Simulation summary

- a-InGaZnO4 cooled at a rate of 270 × 10¹² K/s, O atom (neighbours Ga at 1.84 Å (which has 4 O), Zn at 1.98 Å (4 O), Zn at 2.15 Å (4 O), In at 2.20 Å (5 O)), pristine structure from quench run 2, 1 eV line broadening, absolute energy scale set by the measured peak of ZnO: r²SCAN with half a core hole (remark: not checked against measurements; a learned potential made the glass) O K-edge XANES peak height (absolute cross section, peak 1 of 4) 1.02 Mb, σ_peak (O K-edge, 2nd of 4 peaks) 1.15 Mb, O K-edge absorption cross section at the 3rd of 4 peaks 0.64 Mb, peak absorption cross section σ_peak at the oxygen K edge (4th peak out of 4) 0.47 Mb